[r²SCAN+rVV10] OH-terminated amorphous SiO₂ (4.1 OH nm⁻²), (cyclopentadienyl)indium adsorbed, supercell area of 1.45 nm² (remark: not checked against measurements; one patch of a glass that a learned potential made; the reference surface relaxed to a lower form; the slab has a lower form): adsorption energy of the intact molecule, negative when bound = -0.85 eV